DFT results

The model's 19 Si atoms bonded to four O in the amorphous SiO2 in a stack of nitrided SiO2/Si(110) was studied in PBEsol on HSE06 geometries (remark: atoms' shifts narrowly missed their lab check; one small model of the interface; the frozen core made Si's shifts 12% too large in test molecules; includes this model's interface dipole), where its ⟨ΔEB⟩ of Si 2p (initial state, zero at the mean line inside the Si) equals 1.35 eV, its lowest initial-state shift ΔEB of the Si 2p level relative to its mean in the interior of the silicon equals 1.02 eV and its max. initial-state Si 2p BE shift (vs. mean BE in the Si interior) equals 1.71 eV.